gas-phase dissociative electron attachment e⁻ + CuF(hfac) → Cu(hfac)⁻ + F, hfac: hexafluoroacetylacetonato; B2GP-PLYP-D3(BJ)//ωB97X-D3(BJ) (remark: not checked against measurements); 0 K thermochemical threshold energy: 1.63 eV
gas-phase dissociative electron attachment e⁻ + ScCl2(OtBu) → ScCl2⁻ + OtBu; PBE0-D3(BJ)//ωB97X-D3(BJ) (remark: not checked against measurements); 0 K thermochemical threshold energy: 3.63 eV
gas-phase dissociative ionization e⁻ + TiH(iPr)3 → TiH(iPr)2⁺ + iPr + 2 e⁻; B2GP-PLYP-D3(BJ)//ωB97X-D3(BJ) (remark: not checked against measurements); 0 K thermochemical threshold energy: 7.92 eV
gas-phase ion-pair formation e⁻ + PdF(acac) → Pd(acac)⁺ + F⁻ + e⁻, acac: acetylacetonato; r2SCAN-D4//ωB97X-D3(BJ) (remark: not checked against measurements); 0 K thermochemical threshold energy: 7.78 eV
the gas-phase dissociative ionization e⁻ + TeMe(NiPr2) → Te(NiPr2) + CH3⁺ + 2 e⁻; B2GP-PLYP-D3(BJ)//ωB97X-D3(BJ) (remark: not checked against measurements); 0 K thermochemical threshold energy: 11.71 eV
the gas-phase dissociative ionization e⁻ + InMe(NMe2)2 → InMe(NMe2) + NMe2⁺ (rearranged) + 2 e⁻; PBE0-D3(BJ)//ωB97X-D3(BJ) (remark: not checked against measurements); 0 K thermochemical threshold energy: 8.20 eV
gas-phase dissociative ionization e⁻ + As(OH)(OiPr)2 → As(OiPr)2 + OH⁺ + 2 e⁻; r2SCAN-D4//ωB97X-D3(BJ) (remark: not checked against measurements); 0 K thermochemical threshold energy: 16.76 eV
polar dissociation of an isolated Cr(CO)5(PF3) molecule to Cr(CO)5⁺ and PF3⁻ by electron impact; ωB97M-V//ωB97X-D3(BJ) (remark: not checked against measurements; far from the other functionals; the double hybrid and the other functionals disagree; a ground state's spin is unsure); 0 K thermochemical threshold energy: 9.47 eV